Computed values

Crystal & Case & Theory & Remark & in-plane surface stress τ in the direction of the 5.08 Å cell vector (positive in tension) [N/m] \\
\hline
a free-standing (010) film of 2 cation layers cut from polar orthorhombic (Pca21) ZrO2 & polar axis c, with 2 H2O taken up on each face per 27 Å² cell & r2SCAN+rVV10 & not checked against measurements & -0.98 \\